Simulation summary

When trigonal manganese tantalum oxide (Mn4Ta2O9) (#165) (temperature: 300 K) is calculated with r2SCAN+U, the frequency below which heat is carried (50%) is 56 cm-1 and the frequency below which heat is carried (90%) is 152 cm-1.

We ran r2SCAN on orthorhombic erbium scandium sulfide (ErScS3) (#62) (temperature: 600 K) and found that its frequency below which heat is carried (50%) is 50 cm-1 and its frequency below which heat is carried (90%) is 257 cm-1.

We ran r2SCAN+rVV10 on monoclinic bismuth diselenide (BiSe2) (#12) (temperature: 300 K) and found that its frequency below which heat is carried (50%) is 26 cm-1 and its frequency below which heat is carried (90%) is 71 cm-1.

When tetragonal CaFS2Sn (#129) (temperature: 600 K) is calculated with r2SCAN+rVV10, the frequency below which heat is carried (50%) is 86 cm-1 and the frequency below which heat is carried (90%) is 218 cm-1.

We ran r2SCAN on orthorhombic sodium platinum selenide (Na2PtSe2) (#36) (temperature: 300 K) and found that its frequency below which heat is carried (50%) is 48 cm-1 and its frequency below which heat is carried (90%) is 101 cm-1.

When Bi2FeTiO6 (P1) (at 300 K) is calculated with r2SCAN+U, the frequency below which heat is carried (50%) is 40 cm-1 and the frequency below which heat is carried (90%) is 196 cm-1.

When monoclinic LaO6SbSr2 (#14) (temperature: 300 K) is calculated with r2SCAN, the frequency below which heat is carried (50%) is 53 cm-1 and the frequency below which heat is carried (90%) is 173 cm-1.

We ran r2SCAN+U on Mg14ZnCoO16 (P4/mmm) (at 600 K) and found that its frequency below which heat is carried (50%) is 75 cm-1 and its frequency below which heat is carried (90%) is 365 cm-1.

We ran r2SCAN+rVV10 on Mg3BiSb (P3m1) (at 300 K) and found that its frequency below which heat is carried (50%) is 39 cm-1 and its frequency below which heat is carried (90%) is 100 cm-1.

We ran r2SCAN on rhombohedral magnesium indium tin oxide (MgIn2SnO6) (#146) (temperature: 300 K) and found that its frequency below which heat is carried (50%) is 61 cm-1 and its frequency below which heat is carried (90%) is 112 cm-1.

We ran r2SCAN on monoclinic sodium palladium oxide (Na2PdO3) (#12) (temperature: 300 K) and found that its frequency below which heat is carried (50%) is 100 cm-1 and its frequency below which heat is carried (90%) is 222 cm-1.

We ran r2SCAN on tetragonal barium terbium niobium oxide (Ba2TbNbO6) (#87) (temperature: 300 K) and found that its frequency below which heat is carried (50%) is 127 cm-1 and its frequency below which heat is carried (90%) is 349 cm-1.

We ran r2SCAN on double perovskite Ca2InO6Ta (temperature: 300 K) and found that its frequency below which heat is carried (50%) is 61 cm-1 and its frequency below which heat is carried (90%) is 204 cm-1.

When trirutile O6V2W (temperature: 600 K) is calculated with r2SCAN+U, the frequency below which heat is carried (50%) is 78 cm-1 and the frequency below which heat is carried (90%) is 263 cm-1.

When Sr2ZnSi2O7 (P-421m) (at 600 K) is calculated with r2SCAN, the frequency below which heat is carried (50%) is 48 cm-1 and the frequency below which heat is carried (90%) is 210 cm-1.

When tetragonal copper zinc manganese sulfide (CuZn2MnS4) (#121) (temperature: 300 K) is calculated with r2SCAN, the frequency below which heat is carried (50%) is 45 cm-1 and the frequency below which heat is carried (90%) is 82 cm-1.

When GaNaO6Si2 clinopyroxene (temperature: 300 K) is calculated with r2SCAN, the frequency below which heat is carried (50%) is 82 cm-1 and the frequency below which heat is carried (90%) is 287 cm-1.

We ran r2SCAN+rVV10 on rhombohedral AsCaLaTe (#160) (temperature: 600 K) and found that its frequency below which heat is carried (50%) is 55 cm-1 and its frequency below which heat is carried (90%) is 103 cm-1.

We ran r2SCAN on tetragonal Bi2HfNi4Sb2Zr2 (#121) (temperature: 600 K) and found that its frequency below which heat is carried (50%) is 48 cm-1 and its frequency below which heat is carried (90%) is 124 cm-1.

We ran r2SCAN+rVV10 on monoclinic manganese hafnium selenide (Mn2HfSe6) (#12) (temperature: 300 K) and found that its frequency below which heat is carried (50%) is 41 cm-1 and its frequency below which heat is carried (90%) is 98 cm-1.

When monoclinic CuGaSTe (#9) (temperature: 600 K) is calculated with r2SCAN, the frequency below which heat is carried (50%) is 36 cm-1 and the frequency below which heat is carried (90%) is 62 cm-1.

When cubic Co-Mn-Sn compound Co2MnSn (#225) (temperature: 300 K) is calculated with r2SCAN, the frequency below which heat is carried (50%) is 118 cm-1 and the frequency below which heat is carried (90%) is 219 cm-1.

When trigonal At2CLu2 (#164) (temperature: 600 K) is calculated with r2SCAN+rVV10, the frequency below which heat is carried (50%) is 38 cm-1 and the frequency below which heat is carried (90%) is 103 cm-1.

We ran r2SCAN on trigonal zinc platinum iridium oxide (ZnPtIrO6) (#163) (temperature: 600 K) and found that its frequency below which heat is carried (50%) is 68 cm-1 and its frequency below which heat is carried (90%) is 208 cm-1.